Simulation summary

Ca2 Cu1 Ni1 (space group R3m) was studied in r2SCAN+rVV10, where its width of the photon-energy range with hyperbolic dispersion equals 0.00 eV and its mean imaginary part of the interband dielectric function from 800 to 2500 nm equals 23.

Mn1 Ru2 V3 (space group P4/mmm) was studied in r²SCAN, where its elastic modulus c11 equals 310 GPa, its elastic modulus c12 equals 103 GPa, its elastic modulus c13 equals 99.9 GPa, its elastic modulus c33 equals 311 GPa, its elastic modulus c44 equals 95.4 GPa and its elastic modulus c66 equals 101 GPa.

Within r²SCAN, Ca3SiO4Cl2 (space group P21/c) is found to have a nearest-neighbour Si–O distance of 1.63 angstrom, a nearest-neighbour Ca–O distance of 2.27 angstrom and a nearest-neighbour Ca–Cl distance of 2.80 angstrom.

Within r2SCAN+rVV10, Cu1 La1 S2 Sr1 Te1 (space group Cmcm) (remark: elastically unstable) is found to have a ρ of 4.83 g cm⁻³.

Sr2Pd7ZnP3 (space group I-4m2) was studied in r²SCAN (remark: metallic, and in good metals electrons carry most of the heat), where its B/G equals 2.73, its P-wave velocity VP equals 4.77 km/s, its transverse sound velocity equals 2.37 km/s, its average sound velocity equals 2.66 km/s, its characteristic Debye temperature Θ equals 305 K and its minimum phonon thermal conductivity equals 0.79 W/m-K.

Within r2SCAN+rVV10, BaAu2SbAs (space group P21/m) is found to have a color coordinate L* of 71, a redness (a*) of -2, a yellowness (b*) of 0.00 and a CIE 1976 a,b chroma of 2.

Within r²SCAN, Co2 Pd3 (space group R-3m) is found to have a K0 of 176 GPa.

Within r²SCAN, B4 Gd1 W1 (space group Pbam) is found to have a K0 of 225 GPa.

Within r²SCAN, Na2BaNb2O7 (space group Imm2) is found to have a n(Ba 5p) per atom summed over filled states of 5.9, a centroid of the occupied Ba 5p PDOS (E_VBM = 0) of -10.22 eV, a n(Nb 4d) per atom summed over filled states of 2.6, a centroid of the occupied Nb 4d PDOS (E_VBM = 0) of -3.50 eV, a n(O 2p) per atom summed over filled states of 5.0 and a centroid of the occupied O 2p PDOS (E_VBM = 0) of -2.14 eV.

Within r2SCAN+U, Cr1 Eu1 O8 P2 (space group C2/c) is found to have a volume per atom of 11.9 Å^3/atom.

Ca5 F1 Sb3 (space group I4/mcm) was studied in r2SCAN+rVV10, where its conduction-band effective mass equals 0.59 m₀.

Au6Ga2Al (space group P-62m) was studied in r²SCAN, where its volume per atom equals 17.5 Å^3/atom.